When Sr2TeSeV4O16 [C2/m] (+1% uniaxial strain along [100]) is calculated with r²SCAN, the volume per atom is 15.2 Å³/atom.

We ran AK13 on 15R-SiC and found that its conduction-band effective mass is 0.39 m₀. Experiment gives SiC (R3m) an electron mass of 1 m_e (15R).

We ran HSE06 on cubic Br6 K2 Ta1 [Fm3̄m] (under uniaxial strain of -1.2% in the [110] direction) and found that its theoretical Eg is 0.00 eV.

When rhombohedral As1 Li1 Rb5 Sb1 [R3m] is calculated with PBEsol, the volume per atom is 38.3 Å³/atom.

We ran EV93 on orthorhombic ordered La₂S₀.₅Se₂.₅ [Immm] (remark: doubtful) and found that its direction-averaged hole mass mh (harmonic mean) is 0.858 m₀.

We ran SevenNet-0 (machine-learned potential) on cubic Mo3 Ti1 [Fm3̄m] (at 5 GPa) and found that its bulk modulus is 245 GPa.

We ran PBEsol on monoclinic Nb1 Si4 Ti1 [C2/m] (biaxial ε∥ = -1.5%, (001) plane) and found that its volume per atom is 14.1 Å³/atom.

We ran HSE06 on tetragonal Al1 Co5 [P4/mmm] (remark: doubtful) and found that its volume per atom is 11.9 Å³/atom.

When SrTiH4 [R-3m] (at 4 GPa) is calculated with WC, the theoretical Eg is 0.00 eV.

When Fe2Ni3Cu [P4/mmm] (-1.5% biaxial strain in the (110) plane) is calculated with EAM (force field), the E(ε) − E(0) is 2.255 meV atom⁻¹ and the mean biaxial stress (tension positive) is -2.231 GPa.

We ran PET-OMAD-S (machine-learned potential) on Ti3CoPt2Si3 [P3m1] (+1% biaxial strain in the (0001) plane) and found that its volume per atom is 16.2 Å³/atom.

When monoclinic Ga4 Mn2 Rh1 Ru5 [Cm] (biaxial ε∥ = +2%, (010) plane) is calculated with CHGNet 0.3.0 (machine-learned potential) (remark: not the ground state), the volume per atom is 13.8 Å³/atom.